Task: estimate the SevenNet-l3i5 (machine-learned potential) result for K2CaGeO4 [I-4].
Answer: volume 18.4 Å³/atom